Simulation summary

| Formula | Symmetry | Theory | Bulk elastic modulus [GPa] | observed |
|---|---|---|---|---|
| BaHfSe3 | Pnma | r2SCAN | 66 | - |
| AlGeSbO$_{6}$ | P312 | r2SCAN | 248 | - |
| Nb$_{3}$Cr$_{3}$BP$_{2}$ | P$\bar{6}$2m | r2SCAN | 251 | - |
| gadolinium beryllium boride (GdBeB) | P6$_{3}$/mmc | r2SCAN | 106 | - |
| K2Co2O5 | C2/m | r²SCAN+U | 62 | - |
| TlAgTe | P63/mmc | r²SCAN+rVV10 | 36 | - |
| lead iridium selenide (PbIr$_{2}$Se$_{3}$) | P2$_{1}$ | r²SCAN+rVV10 | 140 | - |
| BaCuSi$_{2}$O$_{6}$ | P4/mmm | r²SCAN+rVV10 | 95 | - |
| Sc-Zr-Bi compound ScZrBi | I4/mmm | r2SCAN | 88 | - |
| cesium sodium chromium oxide (CsNaCrO$_{4}$) | P3 | r2SCAN | 31 | - |
| lanthanum cobalt tin oxide (La$_{2}$CoSnO$_{6}$) | P2$_{1}$/c | r²SCAN+U | 156 | - |
| B2 YIr | - | r2SCAN | 137 | - |
| VMnBC | Cmcm | r2SCAN | 264 | - |
| yttrium osmium phosphide (YOs$_{2}$P$_{2}$) | I4/mmm | r2SCAN | 183 | - |
| Mg$_{2}$Nb$_{3}$B$_{4}$O$_{3}$ | P$\bar{3}$m1 | PBE | 209 | - |
| Li-Hf-Os compound Li$_{4}$Hf$_{4}$Os$_{3}$ | I4/mmm | r2SCAN | 60 | - |
| yttrium copper germanide (YCuGe) | P6$_{3}$/mmc | r2SCAN | 97 | - |
| WMnB | P4/m | r2SCAN | 162 | - |
| sodium aluminum fluoride (NaAl$_{2}$F$_{7}$) | Imma | r2SCAN | 57 | - |
| Zr$_{2}$CS MAX phase | - | r2SCAN | 172 | bulk modulus 186 GPa (MAX phase) |
| FeB-type ZrSi | - | r2SCAN | 149 | - |
| Heusler Ni$_{2}$VGa | - | PBE | 185 | - |
| SrCrHO$_{2}$ | P4/mmm | r2SCAN | 144 | - |
| HfNi2Al5 | I4/mmm | r2SCAN | 135 | - |
| Ba$_{4}$Mo$_{13}$O$_{14}$N$_{7}$ | R$\bar{3}$m | r2SCAN | 207 | - |
| PbGeTeO$_{6}$ | P312 | r2SCAN | 116 | - |
| CdCrO$_{3}$(SO$_{4}$) | P$\bar{1}$ | r2SCAN | 11 | - |
| Ba2CeF8 | I4/mmm | r2SCAN | 47 | - |
| Sr$_{2}$ZnO$_{2}$Br$_{2}$ | I4/mmm | r²SCAN+rVV10 | 50 | - |
| Li4TeO5 | P-1 | r2SCAN | 84 | - |
| BaP2N4 | P6322 | PBE | 144 | - |
| Ca-Y-Cd-In compound CaYCdIn | F$\bar{4}$3m | r2SCAN | 50 | - |